Simulation summary

Calculations on the (001) surface of PoSe3 (space group Im-3m) (11.7 Å film) with r²SCAN (remark: doubtful) yield a density of states within about 0.2 eV of the Fermi energy of 0.486 states/eV per atom.